Calculated properties

* dehydrated a-SiO₂ (strained, exposed Si sites, 1.4 free OH nm⁻²), C atom (bonded to 3 H and N; one of 6 alike) of intact adsorbed HfCp(NMe2)3, 0.69 nm⁻² coverage: HSE06 ΔSCF on r²SCAN+rVV10 geometries (remark: not checked against measurements; one small patch, and a learned potential made the glass; the surface is metastable, as it has a lower form; partly dissociated, with a bond stretched by over 18%) C 1s core-level shift relative to C bonded to 3 H and one N in gas-phase CpHf(NMe2)3 0.89 eV
* a-Al₂O₃ (7.2 OH/nm²), C atom (bonded to 3 H and Si; one of 3 alike) of intact adsorbed SiMe3(NMe2), 0.90 nm⁻² coverage: PBEsol ΔSCF on r²SCAN+rVV10 geometries (remark: not checked against measurements; one small patch, and a learned potential made the glass; the surface is metastable, as it has a lower form) C 1s CLS (reference: C bonded to 3 H and 1 Si in gaseous TMSDMA) -0.07 eV
* Ru(0001) with a quarter monolayer of atomic oxygen adsorbed at hcp hollows in a (2×2) arrangement, C atom (bonded to 3 H and C; one of 3 alike) of intact adsorbed (2,4-dimethylpentadienyl)(ethylcyclopentadienyl)ruthenium, 0.99 nm⁻² coverage: r²SCAN ΔSCF on r²SCAN+rVV10 geometries (remark: not checked against measurements; the hole is probably overscreened in this small cell) core-level C 1s binding-energy shift (relative to C bonded to 3 H and C in gaseous Ru(EtCp)(dmpd), 1.51 Å from its heavy neighbour, after adding the adsorbate-free surface's work function) -0.17 eV, final-state (screening) part of the C 1s shift (relative to C bonded to 3 H and C in gaseous Ru(EtCp)(dmpd), 1.51 Å from its heavy neighbour, after adding the adsorbate-free surface's work function) -1.65 eV
* hydroxylated monoclinic HfO₂(001) surface (7.6 bridging OH/nm²), C atom (in C6H18HfN3; bonded to 3 H and N; one of 6 alike) of the adsorbed product of the step O-H* + Hf(NMe2)4 → O-Hf(NMe2)3* + HNMe2, 0.95 nm⁻² coverage: HSE06 ΔSCF on r²SCAN+rVV10 geometries (remark: not checked against measurements; the product may have lower forms) shift of the carbon 1s binding energy from that of carbon bonded to 3 H and one N in tetrakis(dimethylamino)hafnium vapour -0.52 eV
* 2×1-reconstructed Si(100) slab with both atoms of every dimer singly H-terminated, C atom (in CH3O; bonded to 3 H and O) of reacted HCHO (turned into CH3O (with H from the slab, on Si)), 0.85 nm⁻² coverage: HSE06 ΔSCF on r²SCAN+rVV10 geometries (remark: not checked against measurements; other products may be lower) C 1s BE shift from the gas-phase HCHO value for C with bonds to 2 H and O -3.77 eV
* Mo(110) slab with a p(2×1) array of O adatoms in threefold-coordinated hollows (½ monolayer), C atom (bonded to H and 2 N; C-N 1.33 Å) of intact adsorbed 1,2,4-triazole, 0.89 nm⁻² coverage: RPBE ΔSCF on r²SCAN+rVV10 geometries (remark: not checked against measurements) core-level C 1s binding-energy shift (relative to C bonded to H and 2 N in gaseous triazole, 1.32 and 1.34 Å from its heavy neighbours, after adding the adsorbate-free surface's work function) -1.58 eV
* SiO₂/4H-SiC stack with (0001) and (000-1) interfaces (model 4), C atom (bonded to 3 C at 1.63 to 1.64 Å and 1 Cl at 1.79 Å; bonded to the added Cl; 0.9 Å into the 4H-SiC from the interface at the Si face (0001) of 4H-SiC) at a C dangling bond (backed by three C, a C on a Si site of the top layer) with added Cl (charge 0; at the interface at the Si face (0001) of 4H-SiC) in a stack: PBEsol ΔSCF on HSE06 geometries (remark: atoms' shifts narrowly missed their lab check; one small model of the interface) C 1s BE shift (reference: mean peak position inside defect-free 4H-SiC) 3.87 eV, C 1s ΔBE (initial-state part, ref. mean BE inside 4H-SiC without the defect) 3.68 eV, screening term in ΔE_B(C 1s), with the mean line inside the defect-free 4H-SiC taken as zero 0.19 eV
* Cu(111) (clean surface), C atom (bonded to 3 F, and to Cu of the surface) of intact adsorbed CF3, 1.14 nm⁻² coverage: RPBE ΔSCF on r²SCAN+rVV10 geometries (remark: not checked against measurements) work-function-corrected C 1s binding energy shift vs. C with 4 bonded H neighbours in CH₄ vapour (Φ of the adsorbate-free surface added) 2.70 eV
* W(110) (clean surface), C atom (in C4H9S; bonded to 2 H, C and S) of reacted BuSH (split into C4H9S (on W) and H (on W)), 0.88 nm⁻² coverage: RPBE ΔSCF on r²SCAN+rVV10 geometries (remark: not checked against measurements; other products may be lower) core-level C 1s binding-energy shift (relative to C bonded to 2 H, C and S in gaseous BuSH, after adding the adsorbate-free surface's work function) -1.60 eV
* amorphous InGaZnO4 with 6.9 OH per nm², C atom (in C2H6GaO; bonded to 2 H, C and Ga) of the adsorbed product of the step O-GaEt2* + H2O → O-GaEt(OH)* + C2H6 (earlier: GaEt3 binds at O-H and loses Et as C2H6), coverage 0.86 per nm²: r²SCAN ΔSCF on r²SCAN+rVV10 geometries (remark: not checked against measurements; one small patch, and a learned potential made the glass; the surface is metastable, as it has a lower form; the product may have lower forms) core-level C 1s binding-energy shift (relative to C bonded to 2 H, C and Ga in gaseous GaEt3) -0.05 eV, initial-state part of the C 1s shift (relative to C bonded to 2 H, C and Ga in gaseous GaEt3) 0.74 eV, final-state (screening) part of the C 1s shift (relative to C bonded to 2 H, C and Ga in gaseous GaEt3) -0.79 eV